First-principles data

With RPBE-D3//r²SCAN+rVV10, we obtain for HNMe2 adsorbed on a free monolayer of MoSe2 (coverage 0.66 per nm², intact) (remark: not checked against measurements) a ΔE<sub>ads</sub> (negative means binding) of -0.39 eV.

Calculations on Fe on Ga's site next to Zn on Ga's site in wurtzite GaN (space group P63mc) (charge 0, spin 2, about C1 symmetry, nucleus: Ga with 4 N at 1.94 to 1.97 Å, 3.21 Å from the atom with the most spin) with r²SCAN on HSE06 geometries yield a C<sub>Q</sub>(⁶⁹Ga) of 8.70 MHz and a Voronoi spin population of the atom of 0.012 electrons.

With DFT-PBEsol, we obtain for the band of the symmetric B-H stretch of BH2 bonded to two Si (one mode per cell) at the reacting site after the step BH3(g) → BH2* + H* (at neighbouring atoms of two dimers in one row (bare Si and bare Si)) on Si(001)-(2×1) slab with the remaining surface sites passivated by hydrogen (2.4 nm² cell) (remark: not checked against measurements; the product may have lower forms; rough, from few k-points) an in-plane IR intensity per cell (x + y) of 140 km/mol.

With r²SCAN+rVV10, we obtain for the etch step *TiF + HCl(g) → *TiF-Cl + H (on 1 O), where Cl is shared with Ti (HCl splitting its H-Cl bond) on anatase TiO<sub>2</sub>(101) with a fluorinated surface of 5.2 terminal and 5.2 bridging F per nm² (at a site with one Ti that starts bonded to O at 1.86, O at 1.93, O at 1.93, O at 1.96, O at 2.00 and F at 1.98 Å, 1.16 nm² cell) (remark: charges from the smooth valence density) a q<sub>Bader</sub>(reacting Ti) at the TS of 2.33 e, a q<sub>Bader</sub>(reacting O) at the TS of -1.23 e, a q<sub>Bader</sub>(reacting Cl) at the TS of -0.52 e and a q<sub>Bader</sub>(reacting H) at the TS of 0.51 e.